First-principles data

## TiNiAl2 (I4/mmm), +3% uniaxial strain along [001]
DFT (PBE) results
unit cell dimension a: 4.259 Å
c-axis lattice parameter: 6.273 Å
D_calc: 4.686 g/cm³
average nearest-neighbour interatomic distance: 2.645 Å
shortest center-to-vertex distance in the Ti coordination polyhedron: 2.645 Å
longest Ti bond length in the first coordination shell: 2.645 Å

## MnInO3 (R3, No. 146), at 4 GPa
DFT (r2SCAN) results
magnetic moment per atom: 0.20 μB/atom